Ta in Im-3m, randomly placed Al atoms on Ta sites, 6.0 per 100 lattice sites; GGA-PBEsol; minimum Al–Al nearest-neighbor distance 2.84 Å; shortest Al–Ta distance 2.76 Å; minimum Ta–Ta nearest-neighbor distance 2.75 Å
amorphous Mo$_{80}$Al$_{20}$ (a-Mo$_{80}$Al$_{20}$), rapidly cooled from the liquid state; GGA-PBEsol (remark: one sample is partly crystalline; not fully relaxed; a learned potential made the glass); shortest Al–Al nearest-neighbor distance 2.41 Å; shortest Al–Mo distance 2.45 Å; shortest Mo–Mo nearest-neighbor distance 2.37 Å
AuAl in P2$_1$/m, chemical (antisite) disorder, degree of long-range order η = 0.76, 1 for perfect order, 0 for a random alloy; GGA-PBEsol (remark: the perfect host distorts too; a cell changed shape, which a film might not allow); minimum Al–Al nearest-neighbor distance 2.64 Å; shortest Al–Au distance 2.47 Å; minimum Au–Au nearest-neighbor distance 2.69 Å
RhAl in Pm$\bar{3}$m, random distribution of aluminum vacancies, 11.8 defects per 100 lattice sites, i.e. 24% of the Al sublattice; GGA-PBEsol; minimum Al–Al nearest-neighbor distance 2.70 Å; shortest Al–Rh distance 2.41 Å; minimum Rh–Rh nearest-neighbor distance 2.48 Å